{"formula": "hexagonal Sc5RhGe3", "sg": "P6_3/mcm", "xc": "GGA-PBE", "average volume per atom [Å^3/atom]": 19.5}
{"formula": "Li3Mg2Zr2B2", "sg": "P-6m2", "xc": "r²SCAN", "average volume per atom [Å^3/atom]": 18.5}
{"formula": "hexagonal Ba2SrF6", "sg": "P-62m", "xc": "r²SCAN", "average volume per atom [Å^3/atom]": 16.5}
{"formula": "rhombohedral CaSn2P2", "sg": "R-3m", "xc": "r²SCAN", "average volume per atom [Å^3/atom]": 24.6}